Calculated properties

Crystal & Symmetry & Theory & Theoretical direct bandgap E$_{g}$,dir (G0W0 with SOC) [eV] & Theoretical minimum direct gap minus fundamental gap from G0W0 with spin-orbit coupling [eV] \\
\hline
Pb$_{3}$BaS$_{4}$ & Pm$\bar{3}$m & G0W0 from r²SCAN (with r²SCAN's spin-orbit coupling added) & 0.81 & 0.00 \\
Zr$_{15}$Hf$_{4}$ScLiO$_{39}$ & P1 & G0W0 from r²SCAN (with r²SCAN's spin-orbit coupling added) & 2.72 & 0.02 \\
Al$_{2}$S$_{3}$ & Cc & G0W0 from r²SCAN & 4.82 & 0.02 \\
ordered Hg$_{0.25}$Zn$_{0.75}$Te & I$\bar{4}$2m & G0W0 from r²SCAN (with r²SCAN's spin-orbit coupling added) & 1.52 & 0.00 \\
AgAu2Sc2InO6 & C2/m & G0W0 from r²SCAN (with r²SCAN's spin-orbit coupling added) & 2.50 & 0.15 \\
MgGa2Se4 & Pnnm & G0W0 from r²SCAN (with r²SCAN's spin-orbit coupling added) & 2.83 & 0.00 \\
GeO$_{2}$ & Pbca & G0W0 from r²SCAN (with r²SCAN's spin-orbit coupling added) & 4.96 & 0.02 \\
GaAsO$_{4}$ & C222$_{1}$ & G0W0 from r²SCAN (with r²SCAN's spin-orbit coupling added) & 6.71 & 0.00 \\
ordered Na$_{0.5}$Li$_{0.5}$BiSe$_{2}$ & R$\bar{3}$m & G0W0 from r²SCAN (with r²SCAN's spin-orbit coupling added) & 1.21 & 0.02 \\
HfNa$_{2}$Te$_{3}$ & C2/m & G0W0 from r²SCAN (with r²SCAN's spin-orbit coupling added) & 2.03 & 0.37 \\
OsAsSe & P2$_{1}$/c & G0W0 from r²SCAN (with r²SCAN's spin-orbit coupling added) & 1.53 & 0.23 \\
ordered Ba$_{0.5}$Ca$_{0.5}$H$_{2}$ & Pnma & G0W0 from r²SCAN (with r²SCAN's spin-orbit coupling added) & 3.94 & 0.53 \\
SnScRbO$_{4}$ & Pm & G0W0 from r²SCAN (with r²SCAN's spin-orbit coupling added) & 5.43 & 0.22 \\
Rh$_{2}$BeS$_{4}$ & Fd$\bar{3}$m & G0W0 from r²SCAN (with r²SCAN's spin-orbit coupling added) & 1.11 & 0.00 \\
ZnYKTe$_{3}$ & Cmcm & G0W0 from r²SCAN (with r²SCAN's spin-orbit coupling added) & 2.47 & 0.02 \\
PtSiS & Pca2$_{1}$ & G0W0 from r²SCAN (with r²SCAN's spin-orbit coupling added) & 2.27 & 0.42 \\
SrBiTaO4F2 & Pc & G0W0 from r²SCAN (with r²SCAN's spin-orbit coupling added) & 5.55 & 0.09 \\
AlPoI & Pnma & G0W0 from r²SCAN (with r²SCAN's spin-orbit coupling added) & 2.74 & 0.00 \\
Bi$_{2}$Si$_{2}$O$_{7}$ & C2/m & G0W0 from r²SCAN (with r²SCAN's spin-orbit coupling added) & 3.80 & 0.05 \\
Si2Te3I2 & P-4 & G0W0 from r²SCAN (with r²SCAN's spin-orbit coupling added) & 2.60 & 0.05 \\
InZnHgLiSe$_{2}$S$_{2}$ & P1 & G0W0 from r²SCAN (with r²SCAN's spin-orbit coupling added) & 2.29 & 0.00 \\
CdI2-type HfS$_{2}$ & - & G0W0 from r²SCAN (with r²SCAN's spin-orbit coupling added) & 3.13 & 0.82 \\
IrSr$_{3}$AsH$_{5}$ & P$\bar{6}$ & G0W0 from r²SCAN (with r²SCAN's spin-orbit coupling added) & 2.10 & 0.01 \\
CaO & Cmcm & G0W0 from r²SCAN & 5.62 & 0.00 \\
AsS$_{2}$ & C222$_{1}$ & G0W0 from r²SCAN (with r²SCAN's spin-orbit coupling added) & 3.06 & 0.05 \\
BeZn$_{4}$HgTe$_{6}$ & C222 & G0W0 from r²SCAN (with r²SCAN's spin-orbit coupling added) & 2.00 & 0.00 \\
PbSnO3 & Imma & G0W0 from r²SCAN (with r²SCAN's spin-orbit coupling added) & 3.86 & 0.71 \\
RuCd$_{2}$Cl$_{6}$ & Pnnm & G0W0 from r²SCAN (with r²SCAN's spin-orbit coupling added) & 2.49 & 0.01 \\
TaKSe$_{2}$ & P6$_{3}$/mmc & G0W0 from r²SCAN (with r²SCAN's spin-orbit coupling added) & 1.39 & 0.30 \\
AlInO$_{3}$ & R3c & G0W0 from r²SCAN (with r²SCAN's spin-orbit coupling added) & 4.80 & 0.00 \\
CaHg$_{3}$Cd$_{3}$O$_{7}$HCl & C2/m & G0W0 from r²SCAN (with r²SCAN's spin-orbit coupling added) & 2.53 & 0.01 \\
ordered CaHf$_{0.5}$Zr$_{0.5}$O$_{3}$ & R3 & G0W0 from r²SCAN (with r²SCAN's spin-orbit coupling added) & 6.90 & 0.07 \\